{"compound": "elementary step CH3CH2I* → CH3CHI* + H* on the Ru(0001) surface precovered by 3.1 Me-amd nm⁻²", "system": "1.59 nm² cell, Me-amd: N,N'-dimethylacetamidinate", "method": "RPBE//rev-vdW-DF2", "remark": "the barrier may be too high, as the path starts above the reactants' lowest state; the clean surface's cell may differ in width; the clean surface's value is doubtful; further bonds break past the saddle", "change in transition-state energy from the clean surface, with both energies relative to the gas [eV]": 3.56}
{"compound": "decomposition of MoO* to Mo* and O* on the (110) surface of Mo3Si, Si-terminated and precovered with 14.8 Si per nm²", "system": "slab area 1.35 × 10⁻¹⁴ cm² per cell", "method": "RPBE//rev-vdW-DF2", "remark": "the layer has a lower arrangement that the search missed; the barrier may be too high, as the path starts above the reactants' lowest state; the saddle has no imaginary mode on a rigid slab; a lower path, on which other bonds change too, may exist", "change in transition-state energy from the clean surface, with both energies relative to the gas [eV]": -0.62}